Calculated properties

compound & symmetry & system & theory & remark & energy relative to the Pm order with 33% unlike pairs [meV/atom] \\
\hline
ordered Cd$_{0.625}$Hg$_{0.375}$Te & Pm & ordering with Pm symmetry, 46% of pairs unlike & revPBE & doubtful: it includes the strain energy of another functional's geometry & 0.369 \\
ordered Ga$_{0.25}$Al$_{0.75}$N & Cm & - & GGA-PBE & doubtful: it includes the strain energy of another functional's geometry & 0.559 \\